{"compound": "PdNiGeSi", "space_group": "Pmn21, #31", "method": "DFT (LDA)", "density of states within about 0.2 eV of the Fermi energy [states/eV per atom]": 0.260}
{"compound": "NbC(10-10)", "space_group": "P63/mmc, #194", "system": "film 5.4 angstroms in thickness", "method": "DFT-r2SCAN", "density of states within about 0.2 eV of the Fermi energy [states/eV per atom]": 0.408}
{"compound": "ScAu3(0001)", "space_group": "P63/mmc, #194", "system": "film 12.0 angstroms in thickness", "method": "DFT-r2SCAN", "remark": "doubtful", "density of states within about 0.2 eV of the Fermi energy [states/eV per atom]": 0.607}
{"compound": "Mo3CP2(10-10)", "space_group": "R32, #155", "system": "film 6.2 angstroms in thickness", "method": "DFT-PBEsol", "density of states within about 0.2 eV of the Fermi energy [states/eV per atom]": 0.664}
{"compound": "Au4Cu(001)", "space_group": "C2/m, #12", "system": "film 17.5 angstroms in thickness", "method": "DFT-PBEsol", "density of states within about 0.2 eV of the Fermi energy [states/eV per atom]": 0.308}
{"compound": "ScAg2", "system": "(100) film, about 7 Å thick", "method": "DFT-PBEsol", "density of states within about 0.2 eV of the Fermi energy [states/eV per atom]": 0.806}
{"compound": "YPbPS(110)", "space_group": "P4/mmm, #123", "system": "film 11.6 angstroms in thickness", "method": "DFT-PBEsol", "remark": "doubtful", "density of states within about 0.2 eV of the Fermi energy [states/eV per atom]": 0.073}
{"compound": "Pd2Ni3(110)", "space_group": "I4/mmm, #139", "system": "film 7.6 angstroms in thickness", "method": "DFT-PBE", "density of states within about 0.2 eV of the Fermi energy [states/eV per atom]": 1.722, "spin polarisation in the vicinity of the Fermi level [%]": -77.01, "largest single-site spin moment (m_max) [μ_B]": 0.838}